DFT results

| Compound | Symmetry | Functional | Average nearest-neighbor distance at the 6-coordinate S site [Å] |
|---|---|---|---|
| ordered Sn₀.₅Ge₀.₅S | Cm, no. 8 | PBEsol | 2.785 |